Simulation summary

Task: estimate the r2SCAN result for La2Zn4InAl3 [P-4m2].
Answer: volume 21 Å³ per atom

Q: What does r2SCAN give for Ti5Ga3Al [P63/mcm]?
A: The volume is 16 Å³ per atom.

Q: What does r2SCAN give for SrY3Ag4 [P4/mmm]?
A: The volume is 25 Å³ per atom.

Task: estimate the r2SCAN result for BaSr2Pd2 [P4/mbm].
Answer: volume 31 Å³ per atom

Task: estimate the r2SCAN+rVV10 result for La3PSe6 [Cmc21].
Answer: volume 30 Å³ per atom

Task: estimate the r2SCAN+rVV10 result for RaSnF4 [P4/nmm].
Answer: volume 18 Å³ per atom

Task: estimate the r2SCAN result for Sc8Ga2Si [C2/m].
Answer: volume 22 Å³ per atom

Task: estimate the r2SCAN result for Th2BeC2 [I4/mmm].
Answer: volume 17 Å³ per atom

Task: estimate the r2SCAN result for MnRuRhZn [F-43m].
Answer: volume 13 Å³ per atom

Task: estimate the r2SCAN result for Zr4C2SbSe [P-6m2].
Answer: volume 17 Å³ per atom

Q: What does r2SCAN give for InSn2S4 [Cmmm]?
A: The volume is 24 Å³ per atom.

Task: estimate the r2SCAN result for LiEuP4O12 (lithium europium tetraphosphate) [C2/c].
Answer: volume 13 Å³ per atom